| Crystal | Symmetry | Method | Remark | Formation energy from the elements [eV/atom] |
|---|---|---|---|---|
| YVS6 | Pm | rev-vdW-DF2 | - | -1.03 |
| Pb4HfZrSn2O12 | Amm2, No. 38 | PBEsol | doubtful: it includes the strain energy of another functional's geometry | -1.98 |
| Mn3FeRu2As3 | Amm2, No. 38 | LDA | doubtful: it includes the strain energy of another functional's geometry | -0.02 |
| BaSrZr2O6 | Amm2 | AM05 | - | -3.40 |